Simulation summary

At the binary-encounter-Bethe (BEB) theory on Hartree-Fock orbitals with an ωB97M-V threshold level, gaseous BH2(SiH3) (name: (silyl)borane) (remark: this method missed its lab check) shows a peak total electron-impact ionization cross section of 7.23 Å². According to binary-encounter-Bethe (BEB) theory on G0W0 levels//ωB97X-D3(BJ), gaseous Mo(tBu)F5 (name: (tert-butyl)pentafluoromolybdenum) (remark: not checked against measurements) has a peak total electron-impact ionization cross section of 20.9 Å² and an electron energy at the peak of the ionization cross section of 95 eV. According to binary-encounter-Bethe (BEB) theory on G0W0 levels//ωB97X-D3(BJ), gaseous MoH(CO)3 (name: tricarbonylhydridomolybdenum) (remark: not checked against measurements) has a peak total electron-impact ionization cross section of 15.5 Å² and an electron energy at the peak of the ionization cross section of 82 eV. At the binary-encounter-Bethe (BEB) theory on Hartree-Fock orbitals with an ωB97M-V threshold level, gaseous LiCl (name: lithium chloride) (remark: this method missed its lab check) shows a peak total electron-impact ionization cross section of 6.19 Å².